compound, space group, functional, calculated minimum vertical band gap [eV]
Ca2SbPO6, Fm-3m, r2SCAN, 3.502